First-principles data

Within DFT (r2SCAN), an As4 Cd1 Ga4 S1(010) slab (Cm) is found to have a surface energy of 0.66 J/m².